Simulation summary

Task: estimate the PBEsol on HSE06 geometries result for a tin dopant on a hafnium site paired with a tungsten dopant on a hafnium site (Sn_Hf–W_Hf) in m-HfO₂ (charge -2, spin 1, about C1 symmetry).
Answer: net unpaired spin on all hafnium atoms combined 0.14 electrons, net unpaired spin on all oxygen atoms combined 0.52 electrons, net unpaired spin on all tin atoms combined 0.01 electrons and net unpaired spin on all tungsten atoms combined 1.33 electrons